[rev-vdW-DF2] CrW2NbAs2 (space group P4mm, #99) (remark: doubtful: it includes the strain energy of another functional's geometry): formation energy = 0.0 eV per atom
[PBEsol+D3] InTe, freestanding sheet: formation energy = -0.2 eV per atom